DFT results

* monoclinic Ga₂O₃, Oᵢ–Hf_{Ga}, +1 charge state, on the gallium site coordinated by 6 O at 1.94 to 2.07 Å and the oxygen site coordinated by 3 Ga at 1.84 to 1.94 Å: r²SCAN (remark: such values missed their lab check, which had only other elements) initial-state ΔBE(Ga 2p) vs. defect-free crystal (single atom at r = 2.6 Å from defect center) 0.74 eV, initial-state ΔBE(Ga 2p) vs. defect-free crystal (single atom at r = 2.8 Å from defect center) 0.37 eV, initial-state ΔBE(Ga 2p) vs. defect-free crystal (single atom at r = 3.0 Å from defect center) 0.53 eV, initial-state ΔBE(Ga 2p) vs. defect-free crystal (single atom at r = 3.9 Å from defect center) 0.30 eV
* wurtzite GaN [P63mc], B on Ga's site next to Ca on Ga's site, charge -1: r²SCAN (remark: such values missed their lab check, which had only other elements) Ga 2p ΔBE (initial state, defective minus perfect crystal, 2-atom average at 2.6 Å from the defect center) -0.18 eV, Ga 2p ΔBE (initial state, defective minus perfect crystal, 2-atom average at 3.0 Å from the defect center) -0.81 eV, Ga 2p ΔBE (initial state, defective minus perfect crystal, 2-atom average at 3.9 Å from the defect center) -0.08 eV, initial-state ΔBE(Ga 2p) vs. defect-free crystal (single atom at r = 4.3 Å from defect center) -0.14 eV, initial-state ΔBE(Ga 2p) vs. defect-free crystal (single atom at r = 4.6 Å from defect center) -0.55 eV
* CuAu-I ordered In₀.₅Ga₀.₅As [P-4m2], V_{In}–Si_{In}, q = -2, mostly random alloy modeled by alternating In/Ga (001) layers: r²SCAN (remark: such values missed their lab check, which had only other elements; one k-point can split like atoms by about 0.3 eV) Ga 2p ΔBE (initial state, defective minus perfect crystal, 2-atom average at 3.4 Å from the defect center) -0.39 eV, Ga 2p ΔBE (initial state, defective minus perfect crystal, 2-atom average at 3.5 Å from the defect center) -0.42 eV, In 3d ΔBE (initial state, defective minus perfect crystal, 2-atom average at 4.5 Å from the defect center) -0.53 eV, Ga 2p ΔBE (initial state, defective minus perfect crystal, 4-atom average at 5.4 Å from the defect center) -0.59 eV, initial-state ΔBE(In 3d) vs. defect-free crystal (single atom at r = 6.0 Å from defect center) -0.50 eV